[r2SCAN] Mg2Ru3O8 in C2/m, (310) surface (remark: may be polar): surface energy = 1.30 J/m²
[r2SCAN] (100) Fe4 Si7 Zr4 surface in I4/mmm: surface energy = 2.12 J/m²
[r2SCAN] Ce3Sn5 in Cmcm, (001) surface: surface energy = 0.72 J/m²
[r2SCAN] (001) Mn3 Sn2 surface in Pnma: surface energy = 0.95 J/m²